At the RPBE//rev-vdW-DF2 level, *CH₃C(CH)(CH₃)NH₂ → *CH₃C(C)(CH₃)NH₂ + *H over Mo(110) (remark: not checked against measurements) shows an energy change of the surface reaction, each species adsorbed on its own of -0.54 eV.

According to rev-vdW-DF2//r2SCAN+rVV10, the etch step *RuO + *F → RuOF(g) (the Ru is an adatom, and takes F from the terrace) on Ru(0001) bearing 8.9 terrace F per nm² (surface unit cell of 1.01 nm²) (remark: not checked against measurements; its electronic state is in doubt; the initial surface has a lower form; the open-shell product is less sure) has a ΔE_rxn (to separated products) of 3.17 eV.